Computed values

Formula  Symmetry  System  Functional  Remark  Result
ordered AlP0.75As0.25  Pmm2, No. 25  V(As)^{×}, 32 atoms/cell  DFT (r2SCAN)  -  net magnetic moment of the simulation cell (spin only) 1 Bohr magnetons; largest on-site spin moment 0.076 Bohr magnetons
ordered Rb2K0.5Na0.5Sb  P-6m2, No. 187  Sn(Sb) (next to 3 K and 8 Rb), 1 out of 8  WC  doubtful: the moment doesn't fit the electron count, so bands are partly filled on this k-mesh  net magnetic moment of the simulation cell (spin only) 1.25 Bohr magnetons; largest on-site spin moment 0.663 Bohr magnetons
CaHOF (100)  Pmn21, No. 31  t_film = 10.6 Å  PET-OMAD-S (machine-learned potential)  -  surface energy per unit area 0.79 J/m²
SrMoN3  P1  Ta substituting for Mo (site 1 of 2), 1 in 6  AM05  -  net magnetic moment of the simulation cell (spin only) 1 Bohr magnetons; largest on-site spin moment 0.311 Bohr magnetons
Fe2Pd5Au  Pbam, No. 55  V(Pd)^{×} (site 1 of 3), 32 atoms/cell  DFT (r2SCAN)  -  density of states within about 0.4 eV of the Fermi energy 0.691 states/eV per atom; spin polarization ratio near the Fermi energy -55.62 %; net magnetic moment of the simulation cell (spin only) 33.84 Bohr magnetons; largest on-site spin moment 3.593 Bohr magnetons
Rb2BaO2  C2/m  La substituting for Ba, 1 in 7  DFT (r2SCAN)  doubtful  net magnetic moment of the simulation cell (spin only) 0.000 Bohr magnetons; largest on-site spin moment 0.002 Bohr magnetons
CaCu2Zn9  P6/mmm, No. 191  In(Zn) (8-fold site), 1 out of 27  DFT-PBEsol  -  substitution energy E_sub -0.13 eV
Hf2TiNi4Si4  Immm, No. 71  V(Ni)^{×}, 33 atoms/cell  DFT (r2SCAN)  -  density of states within about 0.4 eV of the Fermi energy 0.399 states/eV per atom
PdBiTe  P213  (001) surface, 13.3 Å film  vdW-DF3-opt1  doubtful: it includes the strain energy of another functional's geometry  surface energy per unit area 0.64 J/m²
Ba2AgIn2  C2/m, No. 12  Cd(In) (3-fold site), 1 out of 12  DFT (r2SCAN)  -  substitution energy E_sub 0.45 eV
NiBi2F8  -  Hf(Bi) in a sheet, 1 out of 6  LDA+U  not the ground state  work function 4.55 eV
Pd3Ni  I4/mmm  (100) surface, 5.7 Å film  HSE03  doubtful: the cells may be in different spin or electronic states, so their differences needn't come from the stated change  net magnetization 0.53 Bohr magnetons per atom
BiCoO3 (001)  Pnma, No. 62  t_film = 10.6 Å  DFT-PBEsol  doubtful: this method may have relaxed the cell to another structure than the given one  density of states within about 0.2 eV of the Fermi energy 0.496 states/eV per atom
BaSO4  Pnma  (001) surface, 10.7 Å film  HSE12  -  E_vac − E_CBM 0.87 eV
Sr4ZnIn3 (110)  P4/mmm, No. 123  t_film = 5.6 Å  SOGGA  -  work function 2.74 eV
Pd2ZnIn  Fm-3m  -  DFT (LDA)  -  formation energy from the elements -0.53 eV/atom